DFT results

Q: What does DFT-r2SCAN give for RbSr(CO3)F (space group P-6m2, #187)?
A: The volumetric mass density is 3.60 g/cm³, the energy relative to competing phases is -9 meV/atom and the energy of cohesion is 5.40 eV per atom.

Task: estimate the r2SCAN+rVV10 result for YbO (space group Fm-3m, #225).
Answer: volumetric mass density 11.74 g/cm³, energy relative to competing phases -169 meV/atom, energy of cohesion 5.81 eV per atom and N(EF) 0.52 per eV per atom

Task: estimate the vdW-DF-cx result for HgZnI4 (space group Pban).
Answer: volumetric mass density 5.67 g/cm³ and energy relative to competing phases -1 meV/atom

Task: estimate the DFT-r2SCAN result for LaAu2In2 (space group I4/mmm, #139).
Answer: volumetric mass density 10.53 g/cm³, energy of cohesion 3.82 eV per atom and N(EF) 0.492 per eV per atom